Computed values

| Crystal | Space group | Theory | Remark | GaAl–TlAl mixing energy (R3̄m endmembers as reference) [meV per atom] |
|---|---|---|---|---|
| TlGa3Al4 | R-3m | MACE-MPA-0 (machine-learned potential) | doubtful: the cell and its end members may not have kept one structure | 56.94 |